compound	symmetry	case	theory	result
CdGeBi2	#122	-	DFT-r2SCAN	net magnetic moment μ 0.00 μB per atom
Sr2HfZn	P4/mmm	-	DFT-r2SCAN	largest site-resolved magnetic moment 0.36 Bohr magnetons; spontaneous magnetization 0.00 T; absolute value of the spin polarization at EF 0.00 %; energy of the lowest non-ferromagnetic order relative to the ferromagnetic state -84 meV per magnetic atom
CaMnBeP2	#164	-	DFT-r2SCAN	mass per unit volume 3.12 g cm⁻³; energy above the lowest-energy combination of other phases 29 meV atom⁻¹; E_coh 4.07 eV/atom
Bi8Ni12O37	#195	double counting: following, bands: pbesol, kelvin: 600	PBEsol+DMFT at 600 K, paramagnetic	band gap of the paramagnetic state from DMFT 0.0 eV; DMFT mass enhancement 1.06; Sommerfeld coefficient γ per formula unit from DMFT 91.6 mJ/(mol K²); maximum single-axis long-lived local moment of the paramagnetic phase from DMFT 0.04 Bohr magnetons; largest equal-time local moment along one axis in DMFT 1.21 Bohr magnetons